Computed values

At the r²SCAN level, Ti substituting for Al at the Σ3 (111)[1-10] symmetric tilt grain boundary in CsCl-type RuAl (3.24 solute atoms per nm²) (remark: the solute's site lies off the boundary plane) shows a min. Ti-Ru interatomic distance, d$_{min}$ of 2.55 Å, a min. Ti-Al interatomic distance, d$_{min}$ of 3.01 Å, a Bader charge on the titanium solute of 1.45 e and a change in grain boundary normal expansion with respect to the clean boundary of 0.04 Å.